First-principles data

Crystal	Space group	System	Functional	Remark	Result
rock-salt SmTe	Fm-3m	4f electrons in the valence	BLYP	-	formation energy per atom -1.74 eV/atom
rhombohedral YbFe2O4	R-3m	-	revPBE+D3	D3 may have made this false	magnetization M 0.07 μB per atom